Tetrakis(dimethylamido)hafnium adsorbed on a full inhibitor layer of aniline (bound by aniline → C6H6N* + H*; 3.6 per nm²) on adsorbate-free (111) surface of CoSi2 whose outermost trilayer is Si-Co-Si (surface cell area 1.10 nm², p = 10 Pa) was studied in transition-state theory on rev-vdW-DF2//r²SCAN+rVV10 (remark: not checked against measurements; with estimated vibrations), where its log10 θ_eq of the intact molecule at 250 °C, neglecting reactions equals -9.9.

The reaction [C6H6N]* + MoO2Cl2 → Cl* + [C6H6N]MoO2Cl at a full inhibitor layer of aniline (bound by aniline → C6H6N* + ½ H2; 4.3 per nm²) on clean (110)-oriented NiAl surface (surface cell area 0.92 nm², p = 10 Pa) was studied in transition-state theory on r²SCAN+rVV10 (remark: not checked against measurements; from a constrained structure, not a true saddle; the top may be a constrained point on the way into the layer; with estimated vibrations), where its log10 of the site-normalised net rate (s⁻¹) at 250 °C, parallel reactions not considered equals -10.6, its log10 of the site-normalised net rate (s⁻¹) at 400 °C, parallel reactions not considered equals -8.5 and its log10 of the site-normalised net rate (s⁻¹) at 550 °C, parallel reactions not considered equals -7.1.

The reaction Hf(NMe2)4 → C8H23HfN4* + H* (by C-H scission; Hf(NMe2)4 = tetrakis(dimethylamido)hafnium) at a full inhibitor layer of dichlorodimethylsilane (bound by SiMe2Cl2 → SiC2H6* + 2 Cl*; 2.0 per nm²), less one molecule per cell, on W(110) (clean surface) (surface cell area 1.48 nm², p = 10 Pa) was studied in transition-state theory on rev-vdW-DF2//r²SCAN+rVV10 (remark: not checked against measurements; with estimated vibrations), where its Arrhenius parameter E_a for the rate constant from the adsorbed state at 250 °C equals 0.18 eV, its log10 of the first-order rate constant for reaction of the adsorbed species, in s⁻¹, at 250 °C equals 6.8, its log k_b (base 10, backward reaction, s⁻¹) at 250 °C equals 10.5 and its base-10 logarithm of the reactive sticking coefficient, 250 °C equals -5.1.

Within r²SCAN+rVV10, the reaction AlH3(NMe3) → AlH3* + NMe3 (AlH3(NMe3) = trihydrido(trimethylamine)aluminium) on amorphous SiO2 film surface with an areal OH density of 4.1/nm² (1.45 nm² supercell) (remark: one patch of a glass that a learned potential made; the saddle may be that of another motion; the slab has a lower form) is found to have an Al–O separation at the saddle point for the bond that forms of 1.98 Å, a d_TS(Al–N) of the bond cleaved in the reaction of 3.65 Å and a lower bound on the imaginary frequency of the transition state of 59 1/cm.

The reaction Ru(EtCp)2 → C14H17Ru* + H* (by C-H scission; Ru(EtCp)2 = bis(ethylcyclopentadienyl)ruthenium) at a full inhibitor layer of (dimethylamino)trimethylsilane (bound by SiMe3(NMe2) → SiC5H14N* + ½ H2; 2.0 per nm²) on Cu(100) (clean surface) (surface cell area 1.01 nm², p = 10 Pa) was studied in transition-state theory on r²SCAN+rVV10 (remark: not checked against measurements; assumes that the H is carried off; crowded by its periodic images; with estimated vibrations), where its log10 of the site-normalised net rate (s⁻¹) at 150 °C, parallel reactions not considered equals -13.1, its log10 of the site-normalised net rate (s⁻¹) at 250 °C, parallel reactions not considered equals -10.7 and its log10 of the site-normalised net rate (s⁻¹) at 350 °C, parallel reactions not considered equals -9.1.

Within transition-state theory on r²SCAN+rVV10, the reaction OH* + OctSH → C8H17S* + H2O (OctSH = 1-octanethiol) on amorphous HfO2 film surface with an areal OH density of 6.7/nm² (surface cell area 2.39 nm², p = 10 Pa) (remark: not checked against measurements; one patch of a glass that a learned potential made) is found to have a k_B T² d ln k_des/dT for the gaseous product at 250 °C of 0.87 eV, a log10(A_des / s⁻¹) for the gaseous product at 250 °C of 16.7 and a log10 of the rate coefficient for desorption of the gaseous product in s⁻¹ at 250 °C of 8.3.

The reaction MoO2Cl2 → MoO2Cl* + Cl* at a full inhibitor layer of 1,2-ethanedithiol (bound by ethanedithiol → C2H5S2* + ½ H2; 3.4 per nm²), less one molecule per cell, on bare TiN(100) (1.78 nm² cell, gas at 10 Pa) was studied in transition-state theory on r²SCAN+rVV10 (remark: not checked against measurements; an unconfirmed saddle; the reference layer relaxed to a lower form; with estimated vibrations), where its Arrhenius parameter E_a for the rate constant from the adsorbed state at 400 °C equals 1.04 eV, its log10 of the prefactor of the reaction from the adsorbed state in s⁻¹ at 400 °C equals 13.2, its log10 of the first-order rate constant for reaction of the adsorbed species, in s⁻¹, at 400 °C equals 5.4 and its log₁₀ of the forward reaction rate per surface site (s⁻¹) at 400 °C, back reaction ignored equals 4.1.

The reaction MoH(C5H5)2* + H2 → MoH2(C5H5)* + CpH on amorphous Ta2O5 with 4.7 OH per nm², carrying the product of O-H* + MoCp2H2 → O-MoH(C5H5)2* + H2 (1.27 nm² cell) was studied in rev-vdW-DF2//r²SCAN+rVV10 (remark: not checked against measurements; one patch of a glass that a learned potential made; the precursor's own reaction is doubtful; the slab has a lower form), where its E_a from the adsorbed state equals 1.93 eV, its E_TS relative to the separated reactants equals 1.87 eV, its reaction energy to the adsorbed products, relative to the separated reactants equals 0.54 eV, its overall energy change of reaction from isolated reactants to isolated products equals 2.07 eV, its ΔE, separated reactants → separated products, annealed surface equals 1.81 eV and its by-product desorption energy equals 1.52 eV.

The reaction O-H* + Ru(EtCp)2 → O-Ru(EtCp)* + EtCpH (Ru(EtCp)2 = bis(ethylcyclopentadienyl)ruthenium) at a full inhibitor layer of (dimethylamino)trimethylsilane (bound by SiMe3(NMe2) + H* → SiC3H9* + C2H7N; 3.3 per nm²), less one molecule per cell, on Si0.5Ge0.5(100) surface with each dimer's Si bearing OH and its Ge bearing H, on alternate sides of the dimer row (surface cell area 1.22 nm², p = 10 Pa) was studied in transition-state theory on rev-vdW-DF2//r²SCAN+rVV10 (remark: not checked against measurements; one random arrangement of the alloy; with estimated vibrations), where its log10 of the site-normalised net rate (s⁻¹) at 150 °C, parallel reactions not considered equals -19.2, its log10 of the site-normalised net rate (s⁻¹) at 250 °C, parallel reactions not considered equals -15.9 and its log10 of the site-normalised net rate (s⁻¹) at 350 °C, parallel reactions not considered equals -13.7.

Within r²SCAN+rVV10, the reaction C5H7O2* + H2 → Hacac + H* at a full inhibitor layer of acetylacetone (enol) (bound by Hacac → C5H7O2* + ½ H2; 2.7 per nm²) on Co(0001) (clean surface) (1.47 nm² supercell) is found to have a lower bound on the imaginary frequency of the transition state of 1371 1/cm and a zero-point correction to the TS energy referenced to the separated reactants of 0.04 eV.

Within transition-state theory on optB88-vdW//r²SCAN+rVV10, the reaction Mo(PhEt)2 → Mo(PhEt)* + PhEt* (Mo(PhEt)2 = bis(ethylbenzene)molybdenum) at a full inhibitor layer of butylphosphonic acid (bound by BuPO3H2 → PC4H10O3* + ½ H2; 5.9 per nm²), less one molecule per cell, on Mo(110) (clean surface) (surface cell area 1.54 nm², p = 10 Pa) (remark: not checked against measurements; a structure isn't fully relaxed; a surface atom is drawn up, over an unknown barrier; from a constrained structure, not a true saddle; its electronic state is in doubt; the inhibitors move aside, over an unknown barrier; the reference layer relaxed to a lower form; with estimated vibrations) is found to have a log10 of the first-order rate constant for reaction of the adsorbed species, in s⁻¹, at 250 °C of -68.8.

Within rev-vdW-DF2//r²SCAN+rVV10, the reaction [C4H9S]* + Ru(EtCp)2 → EtCp* + [C4H9S]Ru(EtCp) (Ru(EtCp)2 = bis(ethylcyclopentadienyl)ruthenium) at a full inhibitor layer of butanethiol (bound by BuSH → C4H9S* + H*; 4.4 per nm²) on pristine NiSi(010) in the Pnma setting, where b is the smallest lattice parameter (1.13 nm² supercell) (remark: not checked against measurements; from a constrained structure, not a true saddle; the slab has a lower form) is found to have an E_TS relative to the separated reactants of 4.76 eV and an E_a from the adsorbed state of 5.46 eV.

The reaction N-H* + Cu(hfac)2 → N-Cu(hfac)* + Hhfac (Cu(hfac)2 = bis(hexafluoroacetylacetonato)copper) on amorphous Si3N4 with 4.3×10¹⁴ cm⁻² NH2 and 4.3×10¹⁴ cm⁻² NH (surface cell area 2.33 nm², p = 10 Pa) was studied in transition-state theory on optB88-vdW//r²SCAN+rVV10 (remark: not checked against measurements; a lower, reacted state exists; its edge-sharing tetrahedra may be unusually reactive; one patch of a glass that a learned potential made; the slab has a lower form; with estimated vibrations), where its k_B T² d ln k_des/dT for the gaseous product at 250 °C equals 0.90 eV and its log10 of the rate coefficient for desorption of the gaseous product in s⁻¹ at 250 °C equals 9.3.

Within optB88-vdW//r²SCAN+rVV10, the reaction Co(C5H5)* + H2 → CoH* + CpH on Cu2O(100) with 5.6 bridging OH per nm² (a model of copper's native oxide), carrying the product of O-H* + CoCp2 → O-Co(C5H5)* + CpH (1.43 nm² supercell) (remark: not checked against measurements; the precursor's own reaction is doubtful) is found to have a reaction energy to the adsorbed products, relative to the separated reactants of -0.20 eV.

Within transition-state theory on rev-vdW-DF2//r²SCAN+rVV10 (no better than guessing on published processes), the initial uptake of tris(cyclopentadienyl)lanthanum with no inhibitor on bare (100) face of TiN vs. amorphous SiO2 with 4.1 OH per nm² (precursor partial pressure 10 Pa) (remark: this method missed its lab check on sticking probabilities; first steps on ideal surfaces, not a film's selectivity; one patch of a glass that a learned potential made; the limits are for a further step that takes 1 s or no time; the slab has a lower form; this approach missed its lab check on selectivity; uptake on TiN(100) may be too high) is found to have a lower bound on log10 of the TiN(100):SiO2 uptake-rate ratio at 150 °C of -6.3, a lower bound on log10 of the TiN(100):SiO2 uptake-rate ratio at 250 °C of -6.0, a lower bound on log10 of the TiN(100):SiO2 uptake-rate ratio at 350 °C of -5.7, an upper limit of the common logarithm of the ratio of the uptake rate on the (100) surface of TiN to that on SiO2 at 150 °C of 0.0, an upper limit of the common logarithm of the ratio of the uptake rate on the (100) surface of TiN to that on SiO2 at 250 °C of -0.1 and an upper limit of the common logarithm of the ratio of the uptake rate on the (100) surface of TiN to that on SiO2 at 350 °C of -0.3.

Within transition-state theory on HSE06-D3(BJ)//r²SCAN+rVV10, GaCl3 adsorbed on a full inhibitor layer of (dimethylamino)trimethylsilane (bound by SiMe3(NMe2) + H* → SiC3H9* + C2H7N; 2.7 per nm²), less one molecule per cell, on amorphous Al2O3 film surface with an areal OH density of 7.2/nm² (1.11 nm² supercell) (remark: not checked against measurements; one patch of a glass that a learned potential made; the slab has a lower form; with estimated vibrations) is found to have a log10 of the molecular desorption rate constant in s⁻¹ at 150 °C of -8.2, a log10 of the molecular desorption rate constant in s⁻¹ at 250 °C of -3.2 and a log10 of the molecular desorption rate constant in s⁻¹ at 350 °C of 0.2.